First-principles data

crystal  space group  case  theory  result
CaCoMnGe2 (calcium cobalt manganese germanide)  I-4m2  (100) slab, film thickness 5.9 Å  LDA  vacuum work function 4.1 eV
V6Ge2P  P31m  neutral oxygen at an interstitial site (O_i), 27-atom supercell  r²SCAN  near-Fermi-level density of states (DOS, window half-width ≈ 0.4 eV) 0.718 states/eV per atom
Sc-Zn-Sn compound Sc2Zn2Sn  -  (100) film, thickness ≈ 10 Å, indices referred to the ordered cell, Y substituted for the outermost Sc  HSE  calculated band gap 0.0 eV
Mg2Cd4S4TeSe  Cm  -  MACE-MPA-0 (machine-learned potential)  average volume per atom 28 A^3/atom